Simulation summary

1. O vacancy near the polar 4H-SiC/SiO2 interfaces (model 3), 3.2 Å from interface 1 on the amorphous SiO2 side, Si-face (0001) 4H-SiC/SiO2 interface, bonded to 2 Si atoms: TASK (remark: one site in one model; one charge is only metastable; the same calculation in HSE06 missed its lab check) (+2/0) charge transition level above the VBM of 4H-SiC -0.49 eV, (+1/0) charge transition level above the VBM of 4H-SiC -1.32 eV, (0/-1) charge transition level above the VBM of 4H-SiC 5.79 eV, (0/-2) charge transition level above the VBM of 4H-SiC 4.65 eV, (-1/-2) charge transition level above the VBM of 4H-SiC 3.51 eV